{"compound": "Ir3FeY2P4", "space_group": "P-4m2", "method": "r²SCAN", "mean atoms-in-molecules (AIM) charge on Y [e]": 1.79, "mean atoms-in-molecules (AIM) charge on Fe [e]": 0.41, "mean atoms-in-molecules (AIM) charge on Ir [e]": -0.82, "mean atoms-in-molecules (AIM) charge on P [e]": -0.38}
{"compound": "TaS4I", "space_group": "C2/c", "method": "r²SCAN+rVV10", "mean atoms-in-molecules (AIM) charge on Ta [e]": 1.94, "mean atoms-in-molecules (AIM) charge on S [e]": -0.45, "mean atoms-in-molecules (AIM) charge on I [e]": -0.13}